| crystal | system | theory | remark | isotropic ¹⁷O hyperfine coupling [MHz] | principal ¹⁷O hyperfine value (smallest in size) [MHz] | principal ¹⁷O hyperfine value (middle in size) [MHz] | principal ¹⁷O hyperfine value (largest in size) [MHz] |
|---|---|---|---|---|---|---|---|
| a-In–Ga–Zn–O with cation ratio In:Ga:Zn = 1:3:6 | O atom (neighbours Ga at 1.85 Å (which has 4 O), Zn at 2.07 Å (5 O), In at 2.26 Å (5 O), Zn at 2.41 Å (4 O); 2.43 Å from the defect) at an O vacancy (charge +1; the missing O was bonded to 1 Ga and 2 Zn; nearest metals Zn at 1.6 Å, Ga at 1.8 Å, Zn at 2.4 Å, Zn at 2.6 Å and Ga at 2.8 Å) | r²SCAN | not checked against measurements; a learned potential made the glass; this form is never the stable one in HSE06 | -52.8 | -37.5 | -37.5 | -83.2 |
| a-InGaZnO4 model prepared by cooling at 270 K/ps | O atom (neighbours Ga at 1.84 Å (which has 4 O), Ga at 2.00 Å (4 O), In at 2.21 Å (5 O); 2.5 Å from the defect) at an O vacancy (charge +1; the missing O was bonded to 1 In and 2 Ga; nearest metals Ga at 1.5 Å, Ga at 1.7 Å, In at 2.4 Å, In at 3.4 Å and In at 3.7 Å) | r²SCAN | not checked against measurements; a learned potential made the glass; this form is never the stable one in HSE06 | -132 | -116 | -117 | -164 |